Simulation summary

Q: What does derived from a search for surface states (r2SCAN) give for hexagonal antiperovskite Ba3SbN?
A: The surface-to-bulk band gap ratio (semilocal DFT) is 95 %.

Q: What does derived from a search for surface states (r2SCAN+rVV10) give for monoclinic CuPrS2 (space group P21/c) (remark: may differ on a face or cut of like energy; 4f levels left out)?
A: The surface-to-bulk band gap ratio (semilocal DFT) is 96 %.

Task: estimate the derived from a search for surface states (r2SCAN) result for cubic Sn6GeO8 (space group F-43m) (remark: a learned potential puts a cut that couldn't be used 0.30 J/m² lower).
Answer: surface-to-bulk band gap ratio (semilocal DFT) 96 %

Task: estimate the derived from a search for surface states (r2SCAN) result for monoclinic Lu2Te4O11 (space group C2/c).
Answer: surface-to-bulk band gap ratio (semilocal DFT) 83 %

Q: What does derived from a search for surface states (r2SCAN+rVV10) give for alpha-Cu2BaS2 (remark: may differ on a face or cut of like energy)?
A: The surface-to-bulk band gap ratio (semilocal DFT) is 100 %.

Task: estimate the derived from a search for surface states (r2SCAN) result for double perovskite CaSr2TeO6 (remark: may differ on a face or cut of like energy).
Answer: surface-to-bulk band gap ratio (semilocal DFT) 47 %

Task: estimate the derived from a search for surface states (r2SCAN) result for monoclinic AlGa3N4 (space group Pm) (remark: may differ on a face or cut of like energy).
Answer: surface-to-bulk band gap ratio (semilocal DFT) 83 %

Q: What does derived from a search for surface states (r2SCAN) give for orthorhombic Mg2PN3 (space group Cmc21) (remark: may differ on a face or cut of like energy)?
A: The surface-to-bulk band gap ratio (semilocal DFT) is 63 %.

Task: estimate the derived from a search for surface states (r2SCAN+rVV10) result for trigonal Cd2SrP2 (space group P-3m1) (remark: may differ on a face or cut of like energy).
Answer: surface-to-bulk band gap ratio (semilocal DFT) 100 %

Q: What does derived from a search for surface states (r2SCAN) give for monoclinic AgTbBaS3 (space group C2/m) (remark: 4f levels left out)?
A: The surface-to-bulk band gap ratio (semilocal DFT) is 100 %.

Task: estimate the derived from a search for surface states (r2SCAN) result for tetragonal GaCd2CuTe4 (space group I-4).
Answer: surface-to-bulk band gap ratio (semilocal DFT) 100 %

Q: What does derived from a search for surface states (r2SCAN) give for orthorhombic GaScN2 (space group Pna21) (remark: may differ on a face or cut of like energy)?
A: The surface-to-bulk band gap ratio (semilocal DFT) is 68 %.

Task: estimate the derived from a search for surface states (r2SCAN+rVV10) result for rhombohedral PrTlTe2 (space group R-3m) (remark: a narrow gap among heavy atoms, without spin-orbit coupling; 4f levels left out).
Answer: surface-to-bulk band gap ratio (semilocal DFT) 100 %

Task: estimate the derived from a search for surface states (r2SCAN) result for LuAlO3 (space group Pnma) (remark: may differ on a face or cut of like energy).
Answer: surface-to-bulk band gap ratio (semilocal DFT) 58 %

Q: What does derived from a search for surface states (r2SCAN) give for tetragonal yttrium digermanate?
A: The surface-to-bulk band gap ratio (semilocal DFT) is 89 %.

Q: What does derived from a search for surface states (r2SCAN) give for tetragonal ZrMgN2 (space group I41/amd) (remark: may differ on a face or cut of like energy)?
A: The surface-to-bulk band gap ratio (semilocal DFT) is 63 %.